unsupported 8-cation-layer (011) slab cleaved from ferroelectric o-Hf0.5Zr0.5O2 (Pca21), polar axis: c, cation order: alternating Hf/Zr planes, biaxial strain: -1.5%, adsorbates: none by r2SCAN+rVV10 (remark: not checked against measurements; it may have no barrier to the lower form; only metastable; the k-mesh can miss a band edge) → electron affinity (from the bulk band edge, polarization's positive face) 0.69 eV, electron affinity (from the bulk band edge, polarization's negative face) 2.73 eV